DFT results

bare Mo(110), surface Mo atom (bonded to 10 Mo, and to O of the adsorbate; 0.1 Å above the adsorbate-free surface's top heavy atom; one of 2 alike) beside intact adsorbed acetylacetone (enol), coverage 0.89 per nm² by PBEsol ΔSCF on r²SCAN+rVV10 geometries (remark: its lab check passed, but had no case like this) → core-level Mo 3d5/2 binding energy (from the Fermi level, calibrated to one measured line) 227.89 eV, core-level Mo 3d5/2 binding-energy shift (relative to the substrate's own line) -0.01 eV